First-principles data

Q: What does DFT-r2SCAN give for RuPd4 (I4/m)?
A: The n(Ru 4d) per atom summed over filled states is 7.0, the centroid of the occupied Ru 4d PDOS (EF = 0) is -2.86 eV, the n(Pd 4d) per atom summed over filled states is 9.2 and the centroid of the occupied Pd 4d PDOS (EF = 0) is -2.85 eV.

Q: What does r2SCAN+U give for RaMn2F6 (P-31m)?
A: The n(Mn 3d) per atom summed over filled states is 5.1, the VBM-referenced center of mass of the occupied Mn 3d partial DOS is -1.89 eV, the n(F 2p) per atom summed over filled states is 5.8 and the VBM-referenced center of mass of the occupied F 2p partial DOS is -4.39 eV.